A neutral missing Zn atom (v_{Zn}) in ilmenite-type ZnGeO3 (cell size N_atoms = 40) was studied in AM05, where its total spin moment m_s of the cell equals 2 μ_B and its max. atomic spin moment m_s equals 0.169 μ_B.

A 2D sheet of ordered BiSbSe0.5Te2.5 (Cm) (2-layer slab) was studied in DFT-HSE06 (remark: doubtful), where its CBM depth below vacuum equals 4.35 eV.

The (001) surface of PaC2 (I4/mmm) (9.1 Å film) was studied in r²SCAN+SOC, where its near-Fermi-level density of states (DOS, window half-width ≈ 0.2 eV) equals 0.744 states/eV per atom.

Within DFT-PBEsol, body-centered cubic Mo is found to have a cell parameter a of 3.130 angstrom, a density of 10.39 g/cm3, an average nearest-neighbour interatomic distance of 2.711 angstrom and a minimum nearest-neighbour distance of 2.711 angstrom. Experimentally, Mo (Im-3m) has a = 3.15 Å (bcc, 298 K) and a density of 10220 kg/m³ (>99% pure).

Within DFT-PBE, the (10-10) surface plane of PdAuSn2 (P-3m1) (thickness t = 3.7 Å) is found to have an E_vac − E_F of 4.27 eV.

The (110) surface plane of TiCoCu2 (Pmmm) (thickness t = 8.7 Å) was studied in revPBE (remark: doubtful), where its near-Fermi-level density of states (DOS, window half-width ≈ 0.2 eV) equals 0.881 states/eV per atom and its max. atomic spin moment m_s equals 0.967 μ_B.

The (11-20) surface of GeC5 (P3m1) (4.1 Å film) was studied in DFT-r2SCAN, where its γ_surf equals 1.51 J/m².

ordered Zr0.6Ti0.4N (C2/m) was studied in DFT-PBE, where its volume per atom equals 11.2 Å^3/atom.